First-principles data

ordered Hf0.5Ti0.5N [P-6m2] | PBEsol | cell parameter a 3.028 Å | cell parameter along the c axis 5.221 Å | D_calc 10.19 g cm⁻³ | average nearest-neighbor distance ⟨d_NN⟩ 2.167 Å | shortest nearest-neighbor distance 2.153 Å